{"formula": "cubic LiBr(110) deposited on spinel MgSc2S4(110), fit 2", "xc": "r²SCAN+rVV10", "work of interfacial separation [J/m2]": 0.653, "shortest interatomic distance across the interface [Å]": 2.44, "interfacial dipole [eV]": 0.0667}
{"formula": "rhombohedral GaF3(0001) deposited on rhombohedral RhF3(0001), fit 4", "xc": "r²SCAN+rVV10", "work of interfacial separation [J/m2]": 2.20, "shortest interatomic distance across the interface [Å]": 1.86, "interfacial dipole [eV]": 0.431}
{"formula": "P4/nmm BiOBr(001) on Pnma Sb2S3(100)", "xc": "r²SCAN+rVV10", "work of interfacial separation [J/m2]": 0.216, "shortest interatomic distance across the interface [Å]": 3.48, "interfacial dipole [eV]": -0.0842}
{"formula": "bcc Mo(110) deposited on hexagonal AlN(11-20)", "xc": "r²SCAN+rVV10", "remark": "this method failed a lab check: work of separation", "work of interfacial separation [J/m2]": 2.52}
{"formula": "Ia-3 Y2O3(110) on I-43d Bi4Si3O12(110)", "xc": "r²SCAN+rVV10", "work of interfacial separation [J/m2]": 1.52, "shortest interatomic distance across the interface [Å]": 2.14, "interfacial dipole [eV]": -1.24}
{"formula": "rhombohedral MoS2(0001) deposited on rhombohedral AlF3(0001)", "xc": "r²SCAN+rVV10", "work of interfacial separation [J/m2]": 0.172, "shortest interatomic distance across the interface [Å]": 2.99, "interfacial dipole [eV]": -0.0396}
{"formula": "cubic TaIr3(100) deposited on rock-salt MgO(100)", "xc": "r²SCAN+rVV10", "remark": "this method failed a lab check: work of separation", "work of interfacial separation [J/m2]": 1.17}
{"formula": "cubic PbTe(100) deposited on PbFCl-type BaHBr(001), fit 2", "xc": "r²SCAN+rVV10", "work of interfacial separation [J/m2]": 0.249, "shortest interatomic distance across the interface [Å]": 3.35, "interfacial dipole [eV]": 0.0147}
{"formula": "orthorhombic MoO3(100) deposited on rhombohedral KErTe2(10-14)", "xc": "r²SCAN+rVV10", "work of interfacial separation [J/m2]": 0.539, "shortest interatomic distance across the interface [Å]": 2.21, "interfacial dipole [eV]": 1.98}
{"formula": "P42/mnm ZnF2(101) on Pbam Ca2SnO4(010), fit 2", "xc": "r²SCAN+rVV10", "work of interfacial separation [J/m2]": 1.82, "shortest interatomic distance across the interface [Å]": 1.84, "interfacial dipole [eV]": 1.98}
{"formula": "Pm-3m SrTiO3(100) on P4/nmm BiOF(001)", "xc": "r²SCAN+rVV10", "work of interfacial separation [J/m2]": 1.55, "shortest interatomic distance across the interface [Å]": 2.06, "interfacial dipole [eV]": 0.541}
{"formula": "rhombohedral Ba2BiSbO6(11-20) deposited on hexagonal MoSe2(0001)", "xc": "r²SCAN+rVV10", "work of interfacial separation [J/m2]": 0.351, "shortest interatomic distance across the interface [Å]": 2.96, "interfacial dipole [eV]": -0.160}
{"formula": "Pbca HfO2(010) on P-4m2 Si3Ge(112) [diamond structure (110)]", "xc": "r²SCAN+rVV10", "work of interfacial separation [J/m2]": 2.01, "shortest interatomic distance across the interface [Å]": 1.73, "interfacial dipole [eV]": -1.11}
{"formula": "cubic CoSi2(110) deposited on orthorhombic Ni2Ge(100), fit 2", "xc": "r²SCAN+rVV10", "work of interfacial separation [J/m2]": 2.97, "shortest interatomic distance across the interface [Å]": 2.10, "CPD [eV]": 0.166}
{"formula": "Pd(001) on Y2O3(110) (bixbyite structure)", "xc": "r²SCAN+rVV10", "remark": "this method failed a lab check: a work of adhesion's change between two substrates", "work of separation (WoS) [J/m2]": 1.62, "min(W_sep, 2γ_metal) [J/m2]": 1.62, "wetting angle [degrees]": 103}
{"formula": "cubic KBr(100) deposited on tetragonal Ba2SnO4(001)", "xc": "r²SCAN+rVV10", "work of interfacial separation [J/m2]": 0.269, "shortest interatomic distance across the interface [Å]": 2.82, "interfacial dipole [eV]": 0.109}
{"formula": "fcc Au(110) deposited on hexagonal CdS(10-10)", "xc": "r²SCAN+rVV10", "remark": "this method failed a lab check: work of separation", "work of interfacial separation [J/m2]": 1.08}
{"formula": "P42/nmc HfO2(001) on Pmc21 ScAlN2(010) [wurtzite (10-10)]", "xc": "r²SCAN+rVV10", "work of interfacial separation [J/m2]": 2.28, "shortest interatomic distance across the interface [Å]": 2.06, "interfacial dipole [eV]": 2.12}
{"formula": "tetragonal AgInS2(110) deposited on cubic CdS(110)", "xc": "r²SCAN+rVV10", "work of interfacial separation [J/m2]": 1.08, "shortest interatomic distance across the interface [Å]": 2.50, "interfacial dipole [eV]": 0.278}
{"formula": "C15 NdMg2(110) deposited on hexagonal Li3P(10-11)", "xc": "r²SCAN+rVV10", "remark": "this method failed a lab check: work of separation", "work of interfacial separation [J/m2]": 1.27}
{"formula": "bilayer Bi2Se3", "xc": "r²SCAN+rVV10", "remark": "this method failed a lab check: work of separation", "interlayer separation energy [J/m2]": 0.290}
{"formula": "Cmcm LaRh(010) on P42/mnm SnO2(110)", "xc": "r²SCAN+rVV10", "remark": "this method failed a lab check: work of separation", "work of interfacial separation [J/m2]": 2.28}
{"formula": "tetragonal Bi2O2Se(103) deposited on tetragonal AlInP2(100) [zincblende (110)]", "xc": "r²SCAN+rVV10", "work of interfacial separation [J/m2]": 1.29, "shortest interatomic distance across the interface [Å]": 1.73, "interfacial dipole [eV]": -0.725}
{"formula": "P-6m2 NbN(10-10) on P6/mmm HfB2(11-20), fit 3", "xc": "r²SCAN+rVV10", "work of interfacial separation [J/m2]": 2.77, "shortest interatomic distance across the interface [Å]": 1.55, "CPD [eV]": 1.04}
{"formula": "orthorhombic Ta3S2(010) deposited on cubic LiBr(100)", "xc": "r²SCAN+rVV10", "remark": "this method failed a lab check: work of separation", "work of interfacial separation [J/m2]": 0.209}
{"formula": "cubic NaF(100) deposited on orthorhombic CsS(011)", "xc": "r²SCAN+rVV10", "work of interfacial separation [J/m2]": 0.226, "shortest interatomic distance across the interface [Å]": 3.05, "interfacial dipole [eV]": 0.304}
{"formula": "tetragonal Ca4As2O(001) deposited on anti-Ruddlesden-Popper Ca4P2O(001)", "xc": "r²SCAN+rVV10", "work of interfacial separation [J/m2]": 1.55, "shortest interatomic distance across the interface [Å]": 2.88, "interfacial dipole [eV]": 0.221}
{"formula": "orthorhombic Cu3Sn(001) deposited on cubic NaBr(100)", "xc": "r²SCAN+rVV10", "remark": "this method failed a lab check: work of separation", "work of interfacial separation [J/m2]": 0.301}
{"formula": "film of Rh(001) on Ti-terminated PbTiO3(100) (tetragonal perovskite structure)", "xc": "r²SCAN+rVV10", "remark": "this method failed a lab check: a work of adhesion's change between two substrates", "work of separation (WoS) [J/m2]": 1.86, "min(W_sep, 2γ_metal) [J/m2]": 1.86, "wetting angle [degrees]": 113}
{"formula": "cubic CaTe(100) deposited on marcasite-type OsSb2(110)", "xc": "r²SCAN+rVV10", "work of interfacial separation [J/m2]": 0.525, "shortest interatomic distance across the interface [Å]": 3.10, "interfacial dipole [eV]": -0.401}
{"formula": "β-MoTe2(001) deposited on trigonal BaMg2Sb2(10-11)", "xc": "r²SCAN+rVV10", "remark": "this method failed a lab check: work of separation", "work of interfacial separation [J/m2]": 0.388}
{"formula": "cubic MnS(100) deposited on orthorhombic GeAsSe(001)", "xc": "r²SCAN+rVV10", "work of interfacial separation [J/m2]": 0.502, "shortest interatomic distance across the interface [Å]": 2.90, "interfacial dipole [eV]": 0.380}